optB86b-vdW predicts that TlIn4O5(OH)Cl4 (Cmc2_1, #36) has a density ρ of 5.22 g/cm3 and a signed distance to the hull of all other phases (positive above) of 37 meV per atom.